{"formula": "wurtzite GaN", "sg": "P63mc", "case": "Al on Ga's site next to interstitial N, charge -1", "xc": "r²SCAN", "remark": "such values missed their lab check", "initial-state N 1s core-level binding energy shift relative to the pristine crystal for an atom 3.2 Å from the defect center (higher value of 2 inequivalent site types at that distance) [eV]": -0.48, "initial-state shift in N 1s core-electron binding energy (ΔCEBE) from its perfect-crystal value, for a single atom 3.3 Å from the defect center [eV]": -0.50}
{"formula": "β-silicon nitride", "case": "O at an interstitial site complexed with O at an interstitial site (O(i)–O(i)), charge -2, on the N site with 3 Si at 1.73 to 1.74 Å", "xc": "r²SCAN", "remark": "such values missed their lab check", "initial-state shift in N 1s core-electron binding energy (ΔCEBE) from its perfect-crystal value, for a single atom 3.4 Å from the defect center [eV]": -1.03, "initial-state shift in Si 2p core-electron binding energy (ΔCEBE) from its perfect-crystal value, for a single atom 3.6 Å from the defect center [eV]": -0.88, "initial-state shift in Si 2p core-electron binding energy (ΔCEBE) from its perfect-crystal value, for a single atom 4.5 Å from the defect center [eV]": -1.50}
{"formula": "wurtzite AlN", "sg": "P63mc", "case": "Mg on Al's site next to O on N's site, charge 0", "xc": "r²SCAN", "remark": "such values missed their lab check", "initial-state N 1s core-level binding-energy shift relative to the perfect crystal, averaged over 2 atoms 3.9 Å from the defect center [eV]": 0.15}
{"formula": "BN (boron nitride)", "sg": "F-43m", "case": "B vacancy defect complexed with H at an interstitial site (Vac(B)–H(i)), charge -2", "xc": "r²SCAN", "remark": "such values missed their lab check", "initial-state shift in N 1s core-electron binding energy (ΔCEBE) from its perfect-crystal value, for a single atom 1.4 Å from the defect center [eV]": -1.46, "initial-state N 1s core-level binding-energy shift relative to the perfect crystal, averaged over 3 atoms 1.8 Å from the defect center [eV]": -3.61}
{"formula": "Si2N2O", "sg": "Cmc21", "case": "vacancy of Si, charge -4", "xc": "r²SCAN", "remark": "such values missed their lab check", "initial-state shift in N 1s core-electron binding energy (ΔCEBE) from its perfect-crystal value, for a single atom 3.4 Å from the defect center [eV]": -4.84}